Calculated properties

[r2SCAN+rVV10] α-cristobalite SiO2(101) with 4.9 single silanols per nm², reaction O-TiBr3* + H2O → O-TiBr2(OH)* + HBr (co-reactant's ligand exchange; following O-H* + TiBr4 → O-TiBr3* + HBr; the grafted Ti is bonded to one O of the surface), 1.63 nm² cell (remark: this method missed its lab check on barriers): barrier height ΔE‡ referenced to the adsorbed reactant state = 0.91 eV, energy of the activated complex with the isolated reactants taken as zero = -0.16 eV, transition-state energy relative to the adsorbed products = 0.23 eV, overall activation energy (maximum energy increase from any state to any later state, including desorption) = 1.09 eV
[r2SCAN on r2SCAN+rVV10 geometries] hydroxylated monoclinic HfO2(-111), with 2.3 terminal OH and 2.3 bridging OH per nm², O atom (in C6H14O2Ti; bonded to C and Ti, and to Hf of the surface) of the adsorbed product of the step O-H* + O-Ti(OiPr)3* → (O)2Ti(OiPr)2* + iPrOH (earlier: Ti(OiPr)4 binds at O-H and loses OiPr as iPrOH), coverage 0.76 per nm² (remark: the product may have lower forms): ground-state partial charge on O from Bader analysis = -1.21 e, Bader charge on O in the core-hole state, including the charge of the hole = -0.74 e, Bader electrons gained by the adsorbate upon core-hole creation (overestimates the charge transfer) = 0.27